## Pm15LuSe8O48 (space group P1)
DFT (r2SCAN) results
ρ: 6.69 g cm⁻³
decomposition energy ΔE_d (compound minus competing phases): 49 meV/atom

## LaNi3Ge2 (space group P6_3/mmc)
DFT (r2SCAN) results
ρ: 7.88 g cm⁻³
decomposition energy ΔE_d (compound minus competing phases): 12 meV/atom
crystal binding energy relative to isolated atoms: 4.84 eV per atom
N(E_F): 0.58 per eV per atom

## YIr3B2 (space group P6/mmm)
DFT (r2SCAN) results
ρ: 14.23 g cm⁻³
decomposition energy ΔE_d (compound minus competing phases): 13 meV/atom
crystal binding energy relative to isolated atoms: 7.07 eV per atom
N(E_F): 0.30 per eV per atom

## Mg3FeO4 (space group C2/m)
r2SCAN+U results
ρ: 4.19 g cm⁻³
decomposition energy ΔE_d (compound minus competing phases): 12 meV/atom

## Sr8Nb8O24N (space group Pmm2), non-spin-polarized
DFT (r2SCAN) results
ρ: 5.80 g cm⁻³
crystal binding energy relative to isolated atoms: 6.39 eV per atom
N(E_F): 0.196 per eV per atom

## La3Pd7Ge4 (space group Immm)
DFT (r2SCAN) results
ρ: 8.86 g cm⁻³
decomposition energy ΔE_d (compound minus competing phases): 65 meV/atom
crystal binding energy relative to isolated atoms: 4.82 eV per atom
N(E_F): 0.62 per eV per atom

## Hf2Nb2Rh (space group I4/mmm)
DFT (PBEsol) results
ρ: 12.04 g cm⁻³
decomposition energy ΔE_d (compound minus competing phases): -21 meV/atom
N(E_F): 0.96 per eV per atom

## ordered GaSb0.5P0.5 (space group I-42d)
DFT (r2SCAN) results
ρ: 5.03 g cm⁻³
decomposition energy ΔE_d (compound minus competing phases): 37 meV/atom
crystal binding energy relative to isolated atoms: 3.25 eV per atom

## Cs2Cu3NiF10 (space group C2/m)
r2SCAN+U results
ρ: 4.67 g cm⁻³
decomposition energy ΔE_d (compound minus competing phases): 13 meV/atom

## Hf10Ti20N39F (space group Amm2), non-spin-polarized
DFT (r2SCAN) results
ρ: 7.62 g cm⁻³
crystal binding energy relative to isolated atoms: 6.74 eV per atom
N(E_F): 0.072 per eV per atom

## CoZr15O32 (space group P1)
PBE0 results
ρ: 6.03 g cm⁻³
decomposition energy ΔE_d (compound minus competing phases): 72 meV/atom

## CuHg2AlS4 (space group I-4)
r2SCAN+rVV10 results
ρ: 5.98 g cm⁻³
decomposition energy ΔE_d (compound minus competing phases): 18 meV/atom
crystal binding energy relative to isolated atoms: 3.30 eV per atom

## Y2MnS4 (space group Cmc21)
r2SCAN+rVV10 results
ρ: 4.02 g cm⁻³
decomposition energy ΔE_d (compound minus competing phases): 25 meV/atom
crystal binding energy relative to isolated atoms: 5.52 eV per atom
experiment: density 3.94 g/cm³ (MnY2S4 type)

## BiZn2VO6 (space group Pnma)
DFT (r2SCAN) results
ρ: 6.14 g cm⁻³
decomposition energy ΔE_d (compound minus competing phases): 14 meV/atom
crystal binding energy relative to isolated atoms: 4.58 eV per atom

## ordered Hg0.25Cd0.75O (space group Pm-3m)
DFT (r2SCAN) results
ρ: 9.34 g cm⁻³
decomposition energy ΔE_d (compound minus competing phases): 61 meV/atom
crystal binding energy relative to isolated atoms: 2.87 eV per atom
N(E_F): 0.12 per eV per atom

## W2Ni3Si (space group P6_3/mmc)
DFT (r2SCAN) results
ρ: 13.17 g cm⁻³
decomposition energy ΔE_d (compound minus competing phases): 7 meV/atom
crystal binding energy relative to isolated atoms: 6.06 eV per atom
N(E_F): 0.66 per eV per atom

## BaZn(SeO3)2 (space group P2_1/c)
r2SCAN+rVV10 results
ρ: 4.78 g cm⁻³
decomposition energy ΔE_d (compound minus competing phases): 5 meV/atom
crystal binding energy relative to isolated atoms: 4.31 eV per atom

## W15MoRh48 (space group Fmm2)
DFT (r2SCAN) results
ρ: 14.40 g cm⁻³
decomposition energy ΔE_d (compound minus competing phases): 0 meV/atom
crystal binding energy relative to isolated atoms: 6.31 eV per atom
N(E_F): 0.75 per eV per atom

## Al2(CN2)3 (space group R-3c)
r2SCAN+rVV10 results
ρ: 2.51 g cm⁻³
decomposition energy ΔE_d (compound minus competing phases): 58 meV/atom
crystal binding energy relative to isolated atoms: 5.97 eV per atom

## PbZrO4 (space group I41/a)
r2SCAN+rVV10 results
ρ: 8.32 g cm⁻³
decomposition energy ΔE_d (compound minus competing phases): 38 meV/atom
crystal binding energy relative to isolated atoms: 5.79 eV per atom

## BaZnOTe (space group P6_3mc)
r2SCAN+rVV10 results
ρ: 5.65 g cm⁻³
decomposition energy ΔE_d (compound minus competing phases): 34 meV/atom
crystal binding energy relative to isolated atoms: 4.17 eV per atom

## sodium antimonite (NaSbO2) (space group C2/c)
DFT (r2SCAN) results
ρ: 4.75 g cm⁻³
decomposition energy ΔE_d (compound minus competing phases): 13 meV/atom
crystal binding energy relative to isolated atoms: 3.94 eV per atom

## Ca2SnO4 (space group Pbam)
DFT (r2SCAN) results
ρ: 4.79 g cm⁻³
decomposition energy ΔE_d (compound minus competing phases): -26 meV/atom
crystal binding energy relative to isolated atoms: 5.42 eV per atom

## molybdenum iron boride (Mo2FeB2) (space group P4/mbm)
DFT (r2SCAN) results
ρ: 8.50 g cm⁻³
decomposition energy ΔE_d (compound minus competing phases): -32 meV/atom
crystal binding energy relative to isolated atoms: 6.11 eV per atom
N(E_F): 0.38 per eV per atom
experiment: density 8.441 g/cm³